Relaxed structures from a DFT study of Fe on Si's site at the 90° Shockley partial in Si (Fd-3m)

They can include metastable forms and reference structures, such as a clean host or a free molecule. Learned potentials proposed many of the starting structures, and made any amorphous part.

The defect in the dipole's cell (FeSi575, charge -2, net moment 2 μB), relaxed in r2SCAN:
576
Lattice="18.8433 -18.9121 -0.0004 21.0148 18.9121 -0.0003 0 0 15.3992" pbc="T T T"
Si 16.457 -12.982 0.037
Si 23.081 -12.994 0.041
Si 18.672 -12.197 0.033
Si 25.256 -12.163 0.037
Si 11.932 -9.835 0.025
Si 18.641 -9.836 -0.001
Si 7.473 -6.64 0.041
Si 9.706 -5.771 0.041
Si 30.734 3.396 0.043
Si 30.722 5.811 0.031
Si 32.952 6.678 0.037
Si 26.258 9.061 -0.002
Si 21.785 9.854 -0.001
Si 28.494 9.874 0.024
Si 15.157 12.173 0.03
Si 21.747 12.215 0.03
Si 17.332 13.003 0.031
Si 23.962 13.006 0.038
Si 20.998 -16.151 0.086
Si 16.552 -15.343 0.07
Si 9.695 -3.355 0.06
Si 31.816 -2.922 0.069
Si 5.058 -2.743 0.091
Si 37.94 -0.388 0.146
Si 35.358 2.767 0.078
Si 8.643 2.887 0.12
Si 4.333 3.565 0.089
Si 17.227 15.355 0.078
Si 23.861 15.365 0.074
Si 19.404 16.163 0.079
Si 4.718 -0.389 0.227
Si 2.46 0.402 0.161
Si 35.693 0.409 0.193
Si 31.43 -0.637 0.378
Si 9.095 0.606 0.499
Si 29.26 -0.572 1.358
Si 11.356 0.611 1.465
Si 15.771 -0.391 1.724
Si 26.46 -3.566 1.828
Si 13.157 -3.462 1.835
Si 28.663 -2.832 1.795
Si 15.461 -2.734 1.837
Si 22.558 -0.388 1.834
Si 18.036 0.394 1.785
Si 18.302 2.745 1.834
Si 11.774 2.896 1.798
Si 20.541 3.547 1.848
Si 13.989 3.59 1.819
Si 15.298 -9.827 1.926
Si 21.949 -9.843 1.922
Si 28.518 -9.805 1.875
Si 17.531 -9.046 1.919
Si 24.146 -9.034 1.914
Si 30.723 -6.778 1.871
Si 17.57 -6.682 1.885
Si 24.176 -6.688 1.879
Si 19.806 -5.892 1.881
Si 26.381 -5.909 1.857
Si 13.09 -5.841 1.883
Si 19.931 -3.531 1.852
Si 22.175 -2.728 1.853
Si 24.894 0.369 1.856
Si 25.045 2.733 1.866
Si 27.339 3.466 1.884
Si 14.054 5.929 1.854
Si 20.641 5.908 1.877
Si 27.358 5.852 1.886
Si 16.259 6.704 1.875
Si 22.875 6.697 1.887
Si 29.604 6.651 1.947
Si 9.686 6.791 1.869
Si 16.277 9.049 1.908
Si 22.901 9.063 1.917
Si 29.613 9.051 1.946
Si 11.898 9.815 1.874
Si 18.473 9.856 1.916
Si 25.131 9.854 1.926
Si 17.683 -16.139 2.006
Si 19.882 -15.349 2.004
Si 13.095 -13.004 1.967
Si 19.783 -12.992 1.965
Si 15.32 -12.199 1.956
Si 21.983 -12.198 1.961
Si 10.817 -9.007 1.95
Si 10.83 -6.604 1.954
Si 32.901 -5.968 1.961
Si 6.315 -5.875 1.972
Si 32.825 -3.637 2.029
Si 6.241 -3.504 2.005
Si 34.963 -2.754 2.008
Si 8.462 -2.639 2.018
Si 31.958 2.675 1.993
Si 5.432 2.765 2.024
Si 34.175 3.533 1.989
Si 7.565 3.652 2.033
Si 7.507 5.983 1.968
Si 18.431 12.211 1.952
Si 25.103 12.225 1.957
Si 20.629 13.007 1.96
Si 20.52 15.364 1.999
Si 22.718 16.156 2.006
Si 1.386 -0.397 2.082
Si 34.632 -0.399 2.137
Si 38.991 0.41 2.079
Si 5.789 0.416 2.174
Si 32.368 0.329 2.265
Si 8.073 -0.302 2.362
Fe 28.608 0.246 3.437
Si 12.393 -0.297 3.452
Si 14.688 0.402 3.625
Si 19.121 -0.396 3.71
Si 21.384 0.403 3.713
Si 15.005 2.747 3.736
Si 10.773 3.748 3.746
Si 18.638 -9.84 3.848
Si 25.222 -9.832 3.843
Si 27.418 -9.055 3.801
Si 14.177 -9.029 3.847
Si 20.854 -9.049 3.843
Si 14.207 -6.651 3.812
Si 20.893 -6.69 3.809
Si 27.414 -6.736 3.788
Si 29.621 -6.033 3.784
Si 16.462 -5.891 3.804
Si 23.11 -5.889 3.804
Si 29.605 -3.723 3.754
Si 16.567 -3.529 3.766
Si 23.238 -3.533 3.777
Si 18.831 -2.745 3.767
Si 25.463 -2.739 3.768
Si 12.033 -2.638 3.753
Si 26.107 -0.451 3.776
Si 28.488 2.595 3.783
Si 21.637 2.758 3.767
Si 17.228 3.539 3.759
Si 23.902 3.538 3.771
Si 17.329 5.896 3.794
Si 23.987 5.905 3.806
Si 10.78 6.053 3.783
Si 12.998 6.736 3.782
Si 19.544 6.699 3.804
Si 26.239 6.679 3.809
Si 12.997 9.056 3.797
Si 19.57 9.059 3.836
Si 26.259 9.061 3.845
Si 15.191 9.84 3.836
Si 21.786 9.853 3.845
Si 20.998 -16.152 3.936
Si 16.538 -15.348 3.923
Si 16.449 -12.987 3.888
Si 23.079 -12.996 3.891
Si 18.666 -12.201 3.884
Si 25.254 -12.165 3.887
Si 11.94 -9.822 3.874
Si 7.475 -6.643 3.892
Si 9.707 -5.772 3.891
Si 9.697 -3.356 3.909
Si 31.692 -2.779 3.91
Si 5.059 -2.743 3.941
Si 35.339 2.762 3.932
Si 30.74 3.447 3.883
Si 4.333 3.564 3.939
Si 30.743 5.841 3.875
Si 32.962 6.699 3.885
Si 28.497 9.87 3.873
Si 15.152 12.176 3.876
Si 21.748 12.214 3.878
Si 17.326 13.007 3.88
Si 23.962 13.005 3.886
Si 17.22 15.361 3.923
Si 23.861 15.365 3.923
Si 19.398 16.165 3.929
Si 30.959 -0.5 4.038
Si 37.912 -0.39 4.012
Si 2.46 0.401 4.012
Si 8.644 2.886 3.97
Si 4.718 -0.39 4.077
Si 35.65 0.403 4.064
Si 9.098 0.607 4.35
Si 11.36 0.612 5.313
Si 28.564 -0.639 5.435
Si 15.769 -0.391 5.571
Si 22.461 -0.386 5.627
Si 18.034 0.394 5.627
Si 24.739 0.375 5.559
Si 11.776 2.897 5.647
Si 28.517 -9.807 5.723
Si 30.722 -6.789 5.707
Si 17.563 -6.688 5.734
Si 24.15 -6.717 5.736
Si 26.354 -5.967 5.724
Si 19.797 -5.899 5.728
Si 13.089 -5.842 5.733
Si 26.405 -3.641 5.702
Si 13.156 -3.463 5.685
Si 19.914 -3.538 5.695
Si 28.617 -2.954 5.712
Si 15.46 -2.735 5.685
Si 22.152 -2.735 5.687
Si 18.3 2.744 5.68
Si 25.013 2.734 5.684
Si 20.537 3.547 5.69
Si 27.308 3.489 5.652
Si 13.991 3.589 5.668
Si 14.055 5.928 5.702
Si 20.64 5.908 5.724
Si 27.345 5.867 5.733
Si 16.26 6.703 5.722
Si 22.874 6.699 5.731
Si 9.686 6.789 5.719
Si 11.898 9.807 5.718
Si 13.08 -13.014 5.816
Si 19.778 -12.998 5.814
Si 15.309 -12.209 5.808
Si 21.977 -12.207 5.811
Si 21.939 -9.855 5.773
Si 15.292 -9.835 5.776
Si 17.525 -9.052 5.769
Si 24.135 -9.056 5.767
Si 10.816 -9.01 5.801
Si 10.829 -6.606 5.805
Si 6.316 -5.875 5.821
Si 32.883 -5.939 5.784
Si 32.795 -3.593 5.816
Si 34.942 -2.748 5.843
Si 31.918 2.668 5.83
Si 34.15 3.52 5.845
Si 7.506 5.982 5.818
Si 29.601 6.643 5.793
Si 16.277 9.048 5.754
Si 29.611 9.046 5.801
Si 22.901 9.064 5.765
Si 18.473 9.856 5.763
Si 25.131 9.854 5.773
Si 18.43 12.212 5.798
Si 25.104 12.225 5.806
Si 20.628 13.006 5.807
Si 20.518 15.362 5.844
Si 17.68 -16.143 5.853
Si 19.879 -15.353 5.853
Si 6.242 -3.504 5.854
Si 8.463 -2.639 5.868
Si 1.385 -0.399 5.931
Si 34.455 -0.417 5.942
Si 38.989 0.408 5.925
Si 5.433 2.764 5.874
Si 7.565 3.652 5.883
Si 22.716 16.155 5.854
Si 32.084 0.281 6
Si 5.792 0.416 6.023
Si 8.075 -0.303 6.212
Si 12.393 -0.296 7.304
Si 27.847 0.345 7.432
Si 14.688 0.401 7.475
Si 27.421 -6.755 7.647
Si 29.641 -6.084 7.639
Si 29.648 -3.785 7.633
Si 16.561 -3.533 7.616
Si 23.186 -3.544 7.626
Si 25.401 -2.762 7.612
Si 18.825 -2.748 7.617
Si 12.034 -2.637 7.603
Si 19.109 -0.397 7.559
Si 25.618 -0.404 7.56
Si 21.367 0.406 7.558
Si 15.005 2.746 7.585
Si 28.359 2.676 7.608
Si 21.626 2.759 7.613
Si 17.228 3.536 7.608
Si 23.89 3.541 7.607
Si 10.775 3.747 7.596
Si 17.329 5.893 7.641
Si 10.781 6.052 7.632
Si 13 6.735 7.631
Si 12.998 9.056 7.645
Si 16.445 -12.992 7.736
Si 23.078 -12.999 7.741
Si 18.662 -12.206 7.733
Si 25.254 -12.171 7.738
Si 11.926 -9.842 7.724
Si 18.632 -9.846 7.699
Si 25.221 -9.839 7.696
Si 20.847 -9.056 7.693
Si 27.42 -9.07 7.657
Si 14.167 -9.043 7.697
Si 14.2 -6.661 7.662
Si 20.877 -6.698 7.661
Si 7.474 -6.642 7.742
Si 16.456 -5.897 7.654
Si 23.089 -5.899 7.656
Si 9.707 -5.772 7.741
Si 30.708 3.376 7.742
Si 30.707 5.798 7.732
Si 23.981 5.908 7.651
Si 19.544 6.698 7.651
Si 26.231 6.688 7.658
Si 32.94 6.668 7.737
Si 19.571 9.058 7.683
Si 26.255 9.068 7.697
Si 15.189 9.849 7.675
Si 21.785 9.853 7.693
Si 28.495 9.872 7.724
Si 15.145 12.19 7.703
Si 21.748 12.214 7.726
Si 17.323 13.01 7.723
Si 23.963 13.004 7.734
Si 20.997 -16.154 7.784
Si 16.534 -15.353 7.769
Si 9.697 -3.356 7.76
Si 31.757 -2.873 7.795
Si 5.06 -2.744 7.789
Si 37.867 -0.395 7.826
Si 35.333 2.758 7.772
Si 8.646 2.886 7.82
Si 4.333 3.562 7.789
Si 17.211 15.364 7.76
Si 23.862 15.364 7.77
Si 19.391 16.165 7.768
Si 4.72 -0.39 7.925
Si 2.463 0.4 7.857
Si 35.577 0.389 7.852
Si 31.254 -0.593 8.12
Si 9.1 0.606 8.2
Si 29.034 -0.636 9.137
Si 11.362 0.61 9.166
Si 15.768 -0.391 9.424
Si 26.419 -3.603 9.535
Si 13.155 -3.464 9.535
Si 28.63 -2.915 9.511
Si 15.459 -2.736 9.536
Si 22.13 -2.739 9.549
Si 22.376 -0.386 9.514
Si 18.031 0.394 9.483
Si 24.608 0.416 9.496
Si 18.297 2.745 9.532
Si 24.965 2.759 9.548
Si 11.778 2.896 9.498
Si 20.534 3.549 9.543
Si 27.264 3.504 9.545
Si 13.993 3.588 9.519
Si 21.942 -9.851 9.622
Si 15.29 -9.835 9.626
Si 28.521 -9.814 9.578
Si 17.523 -9.053 9.619
Si 24.139 -9.048 9.616
Si 30.737 -6.806 9.572
Si 17.557 -6.69 9.585
Si 24.159 -6.705 9.582
Si 32.909 -5.979 9.647
Si 19.789 -5.902 9.582
Si 26.364 -5.94 9.564
Si 13.088 -5.844 9.583
Si 19.898 -3.542 9.552
Si 14.056 5.927 9.552
Si 20.637 5.909 9.574
Si 27.332 5.882 9.588
Si 29.594 6.639 9.649
Si 16.261 6.702 9.568
Si 22.871 6.7 9.581
Si 9.688 6.783 9.571
Si 16.278 9.049 9.594
Si 22.899 9.065 9.615
Si 11.905 9.793 9.575
Si 18.474 9.854 9.611
Si 25.128 9.858 9.625
Si 18.43 12.211 9.641
Si 17.679 -16.143 9.698
Si 19.879 -15.353 9.7
Si 13.084 -13.012 9.666
Si 19.779 -12.997 9.663
Si 15.312 -12.207 9.657
Si 21.978 -12.205 9.66
Si 10.813 -9.013 9.651
Si 10.828 -6.608 9.655
Si 6.314 -5.874 9.671
Si 32.846 -3.645 9.702
Si 6.241 -3.504 9.704
Si 34.974 -2.756 9.705
Si 8.463 -2.639 9.718
Si 38.969 0.404 9.744
Si 31.944 2.666 9.695
Si 5.432 2.763 9.723
Si 34.167 3.526 9.692
Si 7.565 3.65 9.733
Si 7.507 5.979 9.669
Si 29.608 9.045 9.65
Si 25.101 12.228 9.656
Si 20.629 13.005 9.653
Si 20.518 15.363 9.686
Si 22.716 16.154 9.698
Si 1.373 -0.4 9.763
Si 34.58 -0.409 9.843
Si 5.792 0.415 9.871
Si 32.295 0.316 9.987
Si 8.075 -0.303 10.062
Si 28.048 0.318 11.126
Si 12.398 -0.296 11.157
Si 25.758 -0.396 11.345
Si 14.696 0.401 11.333
Si 19.087 -0.396 11.429
Si 21.332 0.413 11.447
Si 15.008 2.747 11.439
Si 28.397 2.663 11.447
Si 10.774 3.745 11.447
Si 18.637 -9.84 11.548
Si 25.224 -9.833 11.544
Si 27.421 -9.06 11.503
Si 14.168 -9.041 11.548
Si 20.852 -9.049 11.543
Si 14.199 -6.66 11.513
Si 20.885 -6.69 11.51
Si 27.423 -6.74 11.49
Si 29.641 -6.059 11.48
Si 16.454 -5.896 11.506
Si 23.1 -5.889 11.503
Si 29.647 -3.754 11.453
Si 16.557 -3.533 11.47
Si 23.206 -3.532 11.472
Si 18.817 -2.748 11.475
Si 25.427 -2.742 11.452
Si 12.035 -2.637 11.454
Si 21.614 2.764 11.473
Si 17.231 3.538 11.463
Si 23.874 3.555 11.481
Si 17.329 5.897 11.493
Si 23.973 5.918 11.51
Si 10.782 6.049 11.485
Si 13.001 6.729 11.484
Si 19.545 6.697 11.506
Si 26.224 6.693 11.517
Si 13.004 9.048 11.501
Si 19.569 9.057 11.535
Si 26.253 9.072 11.548
Si 15.2 9.826 11.527
Si 21.785 9.85 11.546
Si 20.997 -16.153 11.632
Si 16.547 -15.346 11.619
Si 16.452 -12.985 11.586
Si 23.08 -12.997 11.59
Si 18.668 -12.2 11.583
Si 25.255 -12.167 11.587
Si 11.928 -9.839 11.575
Si 7.474 -6.641 11.591
Si 9.707 -5.771 11.591
Si 9.697 -3.356 11.61
Si 31.776 -2.892 11.644
Si 5.056 -2.743 11.638
Si 35.35 2.764 11.626
Si 30.728 3.389 11.595
Si 4.333 3.563 11.637
Si 30.716 5.806 11.583
Si 32.947 6.673 11.587
Si 28.493 9.872 11.574
Si 15.169 12.158 11.561
Si 21.746 12.213 11.576
Si 17.337 13 11.576
Si 23.96 13.005 11.585
Si 17.239 15.354 11.617
Si 23.858 15.365 11.62
Si 19.412 16.163 11.622
Si 37.931 -0.391 11.691
Si 2.453 0.399 11.697
Si 35.679 0.406 11.734
Si 8.645 2.885 11.67
Si 4.713 -0.39 11.769
Si 31.325 -0.609 11.999
Si 9.099 0.605 12.049
Si 29.079 -0.609 12.964
Si 11.36 0.61 13.015
Si 15.773 -0.391 13.286
Si 22.451 -0.383 13.347
Si 24.718 0.405 13.314
Si 11.777 2.895 13.348
Si 28.52 -9.808 13.425
Si 30.736 -6.792 13.415
Si 17.564 -6.685 13.435
Si 24.169 -6.694 13.43
Si 19.798 -5.896 13.431
Si 26.375 -5.924 13.41
Si 13.089 -5.843 13.434
Si 26.446 -3.584 13.379
Si 13.156 -3.463 13.388
Si 19.912 -3.536 13.4
Si 28.66 -2.89 13.353
Si 15.46 -2.735 13.391
Si 22.149 -2.731 13.396
Si 18.038 0.394 13.359
Si 18.3 2.746 13.39
Si 24.992 2.755 13.393
Si 20.538 3.547 13.409
Si 27.287 3.494 13.388
Si 13.992 3.589 13.37
Si 14.056 5.927 13.407
Si 20.638 5.908 13.432
Si 27.342 5.874 13.43
Si 16.261 6.702 13.424
Si 22.873 6.696 13.446
Si 9.687 6.788 13.419
Si 11.903 9.803 13.421
Si 13.092 -13.006 13.516
Si 19.784 -12.992 13.513
Si 15.319 -12.201 13.507
Si 21.983 -12.199 13.51
Si 15.296 -9.831 13.476
Si 21.948 -9.844 13.471
Si 10.815 -9.011 13.501
Si 17.528 -9.049 13.469
Si 24.144 -9.039 13.464
Si 10.828 -6.606 13.505
Si 32.921 -6.002 13.49
Si 6.313 -5.873 13.52
Si 32.873 -3.678 13.538
Si 34.99 -2.761 13.55
Si 31.962 2.67 13.549
Si 34.18 3.534 13.542
Si 7.507 5.982 13.518
Si 29.599 6.644 13.499
Si 16.279 9.048 13.456
Si 29.61 9.048 13.499
Si 22.899 9.063 13.471
Si 18.475 9.854 13.465
Si 25.128 9.857 13.479
Si 18.434 12.209 13.5
Si 25.1 12.228 13.507
Si 20.631 13.004 13.508
Si 20.522 15.361 13.546
Si 17.688 -16.139 13.551
Si 19.886 -15.348 13.551
Si 6.239 -3.502 13.552
Si 8.461 -2.638 13.567
Si 1.394 -0.397 13.623
Si 39.004 0.412 13.613
Si 5.43 2.764 13.573
Si 7.564 3.651 13.582
Si 22.719 16.155 13.554
Si 34.638 -0.408 13.683
Si 5.785 0.415 13.719
Si 32.375 0.327 13.826
Si 8.07 -0.302 13.909
Si 12.391 -0.297 15.005
Si 28.114 0.327 14.968
Si 25.827 -0.389 15.21
Si 14.684 0.402 15.181
Si 27.429 -6.731 15.337
Si 29.644 -6.043 15.328
Si 29.664 -3.734 15.304
Si 16.569 -3.529 15.32
Si 23.223 -3.523 15.32
Si 18.836 -2.744 15.326
Si 25.446 -2.73 15.297
Si 12.032 -2.637 15.304
Si 19.148 -0.396 15.285
Si 21.429 0.399 15.311
Si 15.004 2.746 15.289
Si 28.41 2.671 15.302
Si 21.644 2.755 15.328
Si 17.226 3.54 15.314
Si 23.911 3.526 15.346
Si 10.773 3.747 15.296
Si 17.328 5.897 15.346
Si 10.78 6.052 15.333
Si 12.998 6.738 15.334
Si 25.226 -9.829 15.393
Si 27.423 -9.052 15.351
Si 14.172 -9.036 15.397
Si 20.857 -9.044 15.392
Si 14.204 -6.656 15.363
Si 20.893 -6.685 15.358
Si 16.461 -5.892 15.356
Si 23.108 -5.881 15.351
Si 23.99 5.898 15.365
Si 19.543 6.7 15.358
Si 26.24 6.678 15.37
Si 12.998 9.059 15.351
Si 19.57 9.059 15.388
Si 15.194 9.838 15.386
